Computed values

Crystal & Symmetry & Functional & Result \\
\hline
LaCo3 & P63/mmc & r2SCAN meta-GGA & ρ 7.23 g/cm3; E_coh 4.56 eV atom⁻¹; total DOS at the Fermi energy 0.75 per eV per atom \\
BaNiGe3 & I4mm & r2SCAN meta-GGA & ρ 6.78 g/cm3; decomposition energy (negative if stable) 42 meV atom⁻¹; E_coh 4.11 eV atom⁻¹; total DOS at the Fermi energy 0.35 per eV per atom \\
Rb2AgSb & Cmcm & r2SCAN meta-GGA & ρ 4.37 g/cm3; decomposition energy (negative if stable) -25 meV atom⁻¹; E_coh 2.21 eV atom⁻¹ \\
LaPtSi3 & I4mm & r2SCAN meta-GGA & ρ 7.56 g/cm3; decomposition energy (negative if stable) -1 meV atom⁻¹; E_coh 5.61 eV atom⁻¹; total DOS at the Fermi energy 0.25 per eV per atom \\